Computed values

transition-state theory on optB88-vdW//r²SCAN+rVV10 run on a-SiO₂ with a surface OH coverage of 4.1 per nm², reaction OH* + Si(nBu)(OH)3 → C4H11O3Si* + H2O (Si(nBu)(OH)3 = butyltrihydroxysilane), 1.45 nm² surface unit cell, gas-phase pressure of 10 Pa (remark: r2SCAN+rVV10 missed its lab check on sticking probabilities; one patch of a glass that a learned potential made; the adsorbed and transition states count from slightly different forms of the surface; the reference surface relaxed to a lower form; the slab has a lower form; with estimated vibrations) finished: activation energy for reaction out of the adsorbed state from the Arrhenius equation at 250 °C = 1.37 eV, log10 of the first-order rate constant for reaction of the adsorbed species, in s⁻¹, at 250 °C = 0.2